Compound; Space group; System; Functional; Remark; Computed lowest direct bandgap [eV]
orthorhombic Ge₉C; Imm2, orthorhombic; (100) surface plane, 7.7 Å thick film; vdW-DF2; doubtful: the gap is so narrow that the bands may be crossed or inverted; 0.317
trigonal AlGeP; P3m1, trigonal; (112̄0) surface plane, 9.8 Å thick film; SCAN; -; 0.634
orthorhombic ZnHg₂S₃; Cmc2₁, orthorhombic; (010) surface plane, 10.5 Å thick film; PBEsol; -; 0.871
Ga3Al2N2As3; R3m; (11-20) surface, 3.7 Å film; HSE06; -; 2.967
monoclinic SnTiSe₄; P2/c, monoclinic; free-standing 2D crystal, 2 monolayers; HSE06+D3; -; 0.963
monoclinic TiZrHf₂Se₈; C2/m, monoclinic; free-standing 2D crystal, 1 layer thick; HSE06+D3; -; 0.850
orthorhombic Ge₂STe; Pmc2₁, orthorhombic; -; SG4; -; 0.774
orthorhombic Cu₂SiSSe₂; Cmc2₁, orthorhombic; (100) surface plane, 5.7 Å thick film; evGW0@PBEsol; -; 3.434
FrCdP; P4/nmm; (100) surface, 6.7 Å film; HSEsol+SOC; -; 0.866
LaYS3; P21/m; (001) surface, 15.6 Å film; HSE06; -; 2.059
monoclinic KGeF₃; P2₁/m, monoclinic; -; LDA; -; 4.135
monoclinic NbAlSc₂O₇; Cm, monoclinic; (010) surface plane, 4.4 Å thick film; r2SCAN+rVV10; -; 3.913